gaseous PdF(acac), name: (acetylacetonato)fluoropalladium; ωB97X-D3(BJ); Hirshfeld charge on the Pd atom: 0.70 e; Hirshfeld charge on the F atom: -0.46 e; Hirshfeld charge on the acetylacetonato ligand: -0.24 e
gaseous Pd(OH)(hfac)⁻, doublet, anion of: (hexafluoroacetylacetonato)(hydroxo)palladium; ωB97X-D3(BJ); Hirshfeld charge on the Pd atom: 0.39 e; Hirshfeld charge on the hydroxo ligand: -0.56 e; Hirshfeld charge on the hexafluoroacetylacetonato ligand: -0.82 e; Hirshfeld spin population on the Pd atom: 0.86; Hirshfeld spin population on the hydroxo ligand: 0.07; Hirshfeld spin population on the hexafluoroacetylacetonato ligand: 0.07